PBE predicts that Cu3VO4 [I-42m, tetragonal] (+3% uniaxial strain parallel to [100]) has a total energy per atom referenced to zero strain of 0.601 meV per atom and an axial stress under uniaxial loading (tensile positive) of 0.506 GPa. PET-OMat-S (machine-learned potential) gives ordered Sn0.25Ge0.125Si0.625 [R3m, rhombohedral] (+2% equibiaxial strain in (100)) a total energy per atom referenced to zero strain of 8.290 meV per atom and an avg. in-plane stress (+ = tension) of 2.649 GPa. vdW-DF gives HfSnO4 [Cmmm, orthorhombic] (+1% uniaxial strain parallel to [001]) a total energy per atom referenced to zero strain of 1.204 meV per atom and an axial stress under uniaxial loading (tensile positive) of 2.971 GPa. PET-MAD-S 1.6 (machine-learned potential) predicts that Li2TaNbO6 [R3] (+1% biaxial strain in the (0001) plane) has a total energy per atom referenced to zero strain of 2.206 meV per atom and an avg. in-plane stress (+ = tension) of 3.194 GPa. PET-OMAD-S (machine-learned potential) predicts that Ga4PN3 [P-43m, cubic] (-1% equibiaxial strain in (111)) has a total energy per atom referenced to zero strain of 2.631 meV per atom and an avg. in-plane stress (+ = tension) of -3.220 GPa. PET-OMat-S (machine-learned potential) predicts that Hf2Zr2NbN5 [I4/mmm, tetragonal] (-2% equibiaxial strain in (110)) has a total energy per atom referenced to zero strain of 18.20 meV per atom and an avg. in-plane stress (+ = tension) of -13.04 GPa. SevenNet-0 (machine-learned potential) gives PdNi7 [Pmmm] (+1.5% biaxial strain in the (001) plane) a total energy per atom referenced to zero strain of 5.303 meV per atom and an avg. in-plane stress (+ = tension) of 4.893 GPa. r²SCAN predicts that rock salt LiCl [Fm-3m, cubic] (-1% uniaxial strain parallel to [111]) has a total energy per atom referenced to zero strain of 0.607 meV per atom and an axial stress under uniaxial loading (tensile positive) of -0.651 GPa. PBEsol gives ordered W0.75Mo0.25O3 [Pmm2, orthorhombic] (+1.6% equibiaxial strain in (001)) (remark: doubtful) a total energy per atom referenced to zero strain of 9.891 meV per atom. PET-OMat-S+D3(BJ) (machine-learned potential) gives W2MoS3Se3 [Cm, monoclinic] (+0.8% equibiaxial strain in (001)) a total energy per atom referenced to zero strain of 0.931 meV per atom and an avg. in-plane stress (+ = tension) of 0.985 GPa. PET-MAD-S 1.6 (machine-learned potential) gives a sheet of NbSe2 (+0.5% biaxial strain in its plane) a total energy per atom referenced to zero strain of 0.518 meV per atom and an average in-plane stress (tensile positive) of 0.466 N/m. PET-OMat-S (machine-learned potential) predicts that Cs3TaO8 [I-42m, tetragonal] (-1.5% equibiaxial strain in (110)) has a total energy per atom referenced to zero strain of 0.774 meV per atom and an avg. in-plane stress (+ = tension) of -0.426 GPa. r²SCAN predicts that a free-standing 2D crystal of La2GeBr2 (isotropic in-plane strain of +1.6%) has a total energy per atom referenced to zero strain of 3.982 meV per atom and an average in-plane stress (tensile positive) of 1.208 N/m. r²SCAN predicts that AgReO4 [I41/a] (+3.6% biaxial strain in the (100) plane, other dimensions held) has a total energy per atom referenced to zero strain of 9.846 meV per atom and an avg. in-plane stress (+ = tension) of 3.192 GPa. LDA gives ordered Sc0.75In0.25N [C2/m, monoclinic] (+2% equibiaxial strain in (001)) a total energy per atom referenced to zero strain of 11.58 meV per atom and an avg. in-plane stress (+ = tension) of 7.859 GPa. PET-OMat-S (machine-learned potential) predicts that MnFe2NiB2 [Fmm2, orthorhombic] (under +3.6% shear between [100] and [010]) has a total energy per atom referenced to zero strain of 4.515 meV per atom and a shear stress τ of 4.429 GPa. PBEsol gives LaGaAs [I-4m2, tetragonal] (-3% biaxial strain parallel to (100), zero out-of-plane strain) (remark: doubtful) a total energy per atom referenced to zero strain of 24.47 meV per atom. PBE predicts that ordered Hg0.5Zn0.5Se0.5Te0.5 [R3m, rhombohedral] (+2% [11-20] uniaxial strain, lateral dimensions fixed) has a total energy per atom referenced to zero strain of 2.499 meV per atom and an axial stress under uniaxial loading (tensile positive) of 1.325 GPa. LDA predicts that MoSeTe [P-6m2, hexagonal] (-4.5% biaxial strain parallel to (0001), zero out-of-plane strain) has a total energy per atom referenced to zero strain of 63.50 meV per atom and an avg. in-plane stress (+ = tension) of -11.42 GPa. PET-MAD-S 1.6 (machine-learned potential) predicts that a sheet of As2Se3 (+1.6% uniaxial strain along a shortest lattice vector) (remark: doubtful: it relaxed to a cell whose proportions differ from the given one's by over 8%) has a total energy per atom referenced to zero strain of 0.288 meV per atom and a 2D uniaxial stress σ (positive in tension) of 0.105 N/m. MACE-MPA-0+D3(BJ) (machine-learned potential) gives ordered Mg0.4Zn0.6O [Imm2, orthorhombic] (-0.5% equibiaxial strain in (010)) a total energy per atom referenced to zero strain of 0.410 meV per atom and an avg. in-plane stress (+ = tension) of -1.095 GPa. PET-OMAD-S (machine-learned potential) gives cubic double perovskite Ba2YNbO6 (under +3.6% shear between [110] and [001]) a total energy per atom referenced to zero strain of 3.749 meV per atom and a shear stress τ of 2.252 GPa. PET-OMAD-S (machine-learned potential) gives PbSiGe2 [Pmm2, orthorhombic] (+4.5% uniaxial strain parallel to [100]) a total energy per atom referenced to zero strain of 10.98 meV per atom and an axial stress under uniaxial loading (tensile positive) of 3.026 GPa. SevenNet-l3i5 (machine-learned potential) predicts that Nb4TiN5 [I4/mmm] (+1% biaxial strain in the (100) plane) has a total energy per atom referenced to zero strain of 2.048 meV per atom and an avg. in-plane stress (+ = tension) of 3.080 GPa.